First-principles data

hexagonal CrP [P6$_3$/mmc] by r²SCAN → lightness (L*) 71, CIE a* -1, yellowness (b*) 3, colour coordinate C* (CIELAB) 3
tetragonal Ga$_9$Zr$_2$Hf [P4/mmm] by r²SCAN → σ$_{abs}$/V for a small spherical nanoparticle in water at λ = 400–700 nm 14 μm²/μm³, σ$_{abs}$/V for a small spherical nanoparticle in water at λ = 700–1350 nm 3.2 μm²/μm³